formula; case; functional; remark; result
porous organosilicate glass (SiCOH) with two methyl groups to three Si (modelled as Si27C18O45H54); one HCl molecule, at one cell's bottleneck, centred 2.63 Å from the nearest atom of the undisturbed glass, closest contact H to O 2.56 Å; r2SCAN on r2SCAN+rVV10 geometries; "not checked against measurements; the glass is a bond-switching model; a lower path may be missing"; "barrier to permeation (highest point of the easiest path through the glass, relative to the free gas) -0.07 eV; barrier to diffusion (highest point of the easiest path through the glass, relative to the lowest site) 0.15 eV"
gas-phase ion-pair dissociation e⁻ + Hf(O)H → HfH⁺ + O⁻ + e⁻; -; CCSD(T)//ωB97X-D3(BJ); not checked against measurements; thermochemical threshold energy at 0 K 13.19 eV